Computed values

Crystal	Space group	Case	Functional	Remark	Result
BaAu8Cu4	C2/m	Ag substituting for Au (14-fold site), 1 in 16	r2SCAN	-	density of states N(E) averaged over approximately EF ± 0.4 eV 0.242 states/eV per atom
Pd13Si2	P-1	Bi substituting for Si, 1 in 4	vdW-DF-cx	-	density of states N(E) averaged over approximately EF ± 0.4 eV 0.901 states/eV per atom
Ni12ZnGe3	Im-3m	-	r2SCAN	-	density of states N(E) averaged over approximately EF ± 0.4 eV 0.635 states/eV per atom; spin polarisation of the electronic states near the Fermi level -38.37 %; largest atomic spin magnetic moment 0.232 μB
TaMoN	P4/nmm	Sb substituting for Mo, 6.25% Sb	PBEsol	-	density of states N(E) averaged over approximately EF ± 0.4 eV 0.286 states/eV per atom
YTaN2	R-3m	Lu substituting for Y, 1 in 7	HSE06	-	density of states N(E) averaged over approximately EF ± 0.4 eV 0.273 states/eV per atom
Ta5BGe3	P63/mcm	neutral Ge monovacancy, 36-atom cell	r2SCAN+rVV10+SOC	-	density of states N(E) averaged over approximately EF ± 0.4 eV 0.378 states/eV per atom
diamond cubic Sn	-	substitutional Mo, 1 in 32	HSE06	doubtful: the average over energy may be far from the value at the Fermi level itself, and can even change the other way	density of states N(E) averaged over approximately EF ± 0.4 eV 0.063 states/eV per atom; spin polarisation of the electronic states near the Fermi level 48.69 %
Zr4AuGe	P4/mcc	-	HSE06	-	density of states N(E) averaged over approximately EF ± 0.4 eV 0.698 states/eV per atom
Sr2Pd5P2	P4/mmm	neutral P monovacancy, 36-atom cell	PBEsol	-	density of states N(E) averaged over approximately EF ± 0.4 eV 0.374 states/eV per atom
Ca2ZnGa4Al3	P-4m2	Cd substituting for Zn, 1 in 4	vdW-DF3-opt1	-	density of states N(E) averaged over approximately EF ± 0.4 eV 0.228 states/eV per atom
IrPt	P4/nmm	neutral Pt monovacancy, 32-atom cell	HSE06	-	density of states N(E) averaged over approximately EF ± 0.4 eV 0.797 states/eV per atom
Ti2CAs	P63/mmc	Al substituting for As, 25% Al	OFR2	-	density of states N(E) averaged over approximately EF ± 0.4 eV 0.517 states/eV per atom
PdPtGe	P31m	-	LDA	-	density of states N(E) averaged over approximately EF ± 0.4 eV 0.239 states/eV per atom
NiAs-type CoSb	P63/mmc	Ga substituting for Sb, 1 in 16	HSE06	-	density of states N(E) averaged over approximately EF ± 0.4 eV 0.460 states/eV per atom
Hf3Ti2W3C4	P3m1	neutral C interstitial, 48-atom cell	r2SCAN+SOC	doubtful: the cells may differ in a second way, such as a distortion that only some of them made, so their differences needn't come from the stated change	density of states N(E) averaged over approximately EF ± 0.4 eV 0.621 states/eV per atom
RhPtNi2Ge2	P4mm	Al substituting for Ge (next to 4 Ni, 4 Pt and 1 Rh), 25% Al	HSE06	-	density of states N(E) averaged over approximately EF ± 0.4 eV 0.349 states/eV per atom
CoNi7Ge4	Pm	neutral Ge monovacancy (site 2 of 4), 24-atom cell	PBEsol	-	density of states N(E) averaged over approximately EF ± 0.4 eV 0.737 states/eV per atom
Rb2LiCdF6	Fm-3m	neutral Rb interstitial, 40-atom cell	r2SCAN	doubtful: the average over energy may be far from the value at the Fermi level itself, and can even change the other way	density of states N(E) averaged over approximately EF ± 0.4 eV 0.502 states/eV per atom
CaLaSe2	P4/mmm	K substituting for La, 25% K	rSCAN	-	density of states N(E) averaged over approximately EF ± 0.4 eV 0.289 states/eV per atom
Y4CTe2	P-1	-	LDA	-	density of states N(E) averaged over approximately EF ± 0.4 eV 0.697 states/eV per atom
Ni3Pd3AgBi	Amm2	-	HSE06	-	density of states N(E) averaged over approximately EF ± 0.4 eV 0.304 states/eV per atom; spin polarisation of the electronic states near the Fermi level -5.17 %; largest atomic spin magnetic moment 1.019 μB
TaNb6	I4/mmm	neutral Ta vacancy, 35-atom cell	OFR2	-	density of states N(E) averaged over approximately EF ± 0.4 eV 1.369 states/eV per atom
MgLa2Zn4In3	C222	Au substituting for In (4-fold site), 1 in 9	HSE06	-	density of states N(E) averaged over approximately EF ± 0.4 eV 0.371 states/eV per atom
Zr2V3Cr	R-3m	-	r2SCAN	-	density of states N(E) averaged over approximately EF ± 0.4 eV 1.318 states/eV per atom
V3Ni	Pm-3n	Bi substituting for Ni, 1 in 8	AM05	-	density of states N(E) averaged over approximately EF ± 0.4 eV 1.317 states/eV per atom
Hf3Ti3GeSi2	P31m	Ta substituting for Hf, 1 in 9	optB88-vdW	-	density of states N(E) averaged over approximately EF ± 0.4 eV 0.630 states/eV per atom
TaPd2	Immm	Sn substituting for Pd, 1 in 18	TM	-	density of states N(E) averaged over approximately EF ± 0.4 eV 0.539 states/eV per atom
Zr5NiSb3	P63/mcm	Co substituting for Ni, 1 in 4	r2SCAN+rVV10	-	density of states N(E) averaged over approximately EF ± 0.4 eV 0.630 states/eV per atom
Hf3Si2	P4/mbm	-	HSE06	-	density of states N(E) averaged over approximately EF ± 0.4 eV 0.506 states/eV per atom
Zr2AuAg	I4/mmm	In substituting for Au, 1 in 8	SG4	-	density of states N(E) averaged over approximately EF ± 0.4 eV 0.925 states/eV per atom
Ga3Al3N4P2	P3m1	-	optPBE-vdW	-	density of states N(E) averaged over approximately EF ± 0.4 eV 0.056 states/eV per atom
BaMg6Sn2	P4/mmm	neutral Sn antisite on the Mg site (14-fold site), 36-atom cell	r2SCAN+SOC	-	density of states N(E) averaged over approximately EF ± 0.4 eV 0.317 states/eV per atom